First-principles data

According to DFT (r2SCAN), CuMg$_{14}$Ti (Amm2) has a net magnetic moment μ of 0.00 μB/atom.
According to DFT (r2SCAN), HfSe$_6$Zr$_3$ (C2/m) has an absorption cross section per unit volume of a small sphere in water from 400 to 700 nm of 21 μm²/μm³ and an absorption cross section per unit volume of a small sphere in water from 700 to 1350 nm of 13 μm²/μm³.